First-principles data

* orthorhombic Hf₃ZrCN (Amm2, No. 38): PET-OMat-S (machine-learned potential) bulk modulus B 175 GPa
* CuPt-ordered InGaSb₂ (R3m, No. 160), Sn at the In position (Sn_In), 1/7 substitution: DFT-PBE (remark: doubtful) energy of substitution 0.25 eV
* Ge2SiN4 (I-42d), C substituting for N, 1 in 16: PBE+D3 M_tot per cell 1 Bohr magnetons, maximum site-projected spin moment 0.779 Bohr magnetons
* wurtzite BP, neutral missing B atom (V_B), calculated in a cell of 36 atoms: PBE+D4 (remark: doubtful: the moment doesn't fit the electron count, so bands are partly filled on this k-mesh) M_tot per cell 0.704 Bohr magnetons, maximum site-projected spin moment 0.290 Bohr magnetons
* orthorhombic iridium platinum oxide IrPtO₄ (Cmmm, No. 65), Cl at the O position (Cl_O) (next to 1 Ir and 2 Pt), 1/16 substitution: DFT (LDA) DOS near E_F (about ±0.4 eV) 0.559 states/eV per atom
* rhombohedral gold indium antimonide Au₂In₃Sb (R3m, No. 160), Ag at the Au position (Ag_Au) (next to 5 In and 3 Sb), 1/8 substitution: DFT-PBEsol cell parameter a 4.646 Å, c-axis lattice parameter 23.06 Å, average distance from the impurity site to the 8 nearest atoms 2.876 Å, relative variation of the volume per atom 0.140 %
* trigonal Se (P3₁21, No. 152), neutral H at an interstitial site (Hᵢ), calculated in a cell of 27 atoms: PBE+D4 calculated gap between the highest occupied and lowest unoccupied levels 0.000 eV
* tetragonal lithium titanium oxide LiTiO₂ (P4/mmm, No. 123), (110) surface plane, 8.4 Å thick film: DFT-PBEsol DOS near E_F (about ±0.2 eV) 0.257 states/eV per atom
* B2 CoSi, (110) surface plane, 11.8 Å thick film: DFT-PBE average nearest-neighbor distance ⟨d_NN⟩ 2.353 Å, slab thickness between the outermost nuclei 10.03 Å, minimum atomic pair distance r_min 2.290 Å
* B2 RuGa, neutral missing Ga atom (V_Ga), ruthenium-rich, 32 atoms/cell: DFT-r2SCAN energy of formation 2.60 eV
* trigonal calcium germanide CaGe₂ (P3̄m1, No. 164), Cd at the Ca position (Cd_Ca), 1/9 substitution: DFT (LDA) (remark: doubtful) energy of substitution 2.13 eV
* orthorhombic titanium iron boride TiFeB₂ (Pmn2₁, No. 31): PET-OMat-S (machine-learned potential) (remark: not the ground state; without LO-TO splitting) ω_max(Γ) 803 cm⁻¹